Task: estimate the HSE result for a Bi atom occupying a Sb lattice site (site 3 of 4) in La4Ni3Sb8 in P-4m2, no. 115 (doped with 12.5% bismuth).
Answer: DOS near EF (about ±0.4 eV) 0.401 states/eV per atom

Q: What does rMS-RPBEl give for Pt3Sn2 in Cmcm, no. 63?
A: The DOS near EF (about ±0.4 eV) is 0.390 states/eV per atom.